Computed values

AgCuZnSiTe4 (space group I-4) by r²SCAN+rVV10 → ΔEf -0.21 eV per atom